Simulation summary

[r2SCAN meta-GGA] Mo3N6Na2Ti (P6_3/mcm): magnetization M = 0.00 μB/atom
[r²SCAN+rVV10] CsN8Sc3Zr4 (P3m1): magnetization M = 0.00 μB/atom
[r2SCAN meta-GGA] Hf5Zr3As2N8Te2 (P3m1): magnetization M = 0.00 μB/atom
[r²SCAN+rVV10] Al6CrO12 (R-3): magnetization M = 0.00 μB/atom
[DFT (PBEsol)] HfLiN6NaZr3 (P3_112): magnetization M = 0.00 μB/atom
[r2SCAN meta-GGA] Cu3Ge2Ir2 (Ibam): magnetization M = 0.00 μB/atom
[DFT (PBEsol)] B2HMoSeTi4 (I4/mcm): magnetization M = 0.00 μB/atom
[r2SCAN meta-GGA] NbO4Ru (Pbcn): magnetization M = 0.00 μB/atom
[HSE06+D3] B2S4W (P-6m2): magnetization M = 0.00 μB/atom
[r2SCAN meta-GGA] AuRuTa2 (Fm-3m) (remark: the magnetic order is undecided): magnetization M = 0.00 μB/atom
[r2SCAN meta-GGA] ScNb2Al3 (Cmmm): magnetization M = 0.00 μB/atom
[HSE06 hybrid DFT] Y2TeO6 (P321): magnetization M = 0.00 μB/atom
[r²SCAN+rVV10] zinc-blende GeSi (F-43m): magnetization M = 0.00 μB/atom
[r²SCAN+U] Ac3FeAl2O9 (C2/m): magnetization M = 0.00 μB/atom
[r2SCAN meta-GGA] Ru7Sc8Te2 (Pma2): magnetization M = 0.00 μB/atom
[r2SCAN meta-GGA] Ir4Sn5 (P-4c2): magnetization M = 0.00 μB/atom